crystal & system & method & remark & W-W bond length (min) [Å] & d$_{max}$(W–W) [Å] & r(W_surf–Cl_ads) [Å] \\
\hline
clean W(110) & surface W atom (bonded to 10 W, and to Cl of the adsorbate; level with the adsorbate-free surface's top heavy atom; one of 5 alike) beside reacted Si2Cl6 (split into ClSi (on W), Cl2Si (on W) and 3 × Cl (on W)), coverage 0.88 per nm² & r2SCAN+rVV10 & other products may be lower & 2.69 & 3.17 & 2.56 \\